A Zn atom (bonded to 4 O; to 5 O without the defect; 2.38 Å from the defect) at an O vacancy (charge 0; the missing O was bonded to 1 In, 1 Ga and 2 Zn; nearest metals In at 1.7 Å, Ga at 1.7 Å, Zn at 2.4 Å, Zn at 2.8 Å and In at 3.6 Å) in amorphous InGaZnO4 was studied in HSE06 on r2SCAN geometries (remark: such values missed their lab check; a learned potential made the glass), where its C_Q(⁶⁷Zn) equals 25.3 MHz.